Computed values

Crystal, System, Theory, Lowest of three vibrational eigenfrequencies with only the O atom free to move [cm-1], Middle of three vibrational eigenfrequencies with only the O atom free to move [cm-1], "ν_max(O) (highest of 3 modes, fixed host) [cm-1]"
adatom of oxygen on the (100)-oriented rhodium surface, "3 O adatoms per cell (5.2 nm⁻²), the most weakly bound one in its preferred site while the rest remain adsorbed", rev-vdW-DF2, 154, 462, 518
O at a subsurface interstitial site of Ru(101̄1), "O in its lowest-energy position at 2.15–4.3 Å depth, 1.5 atoms nm⁻²", rev-vdW-DF2, 592, 611, 712
interstitial O in the subsurface region of the Si-terminated h-MoSi₂(101̄1) surface, "O in its lowest-energy position at 2.15–4.3 Å depth, 1.4 atoms nm⁻²", rev-vdW-DF2, 309, 606, 712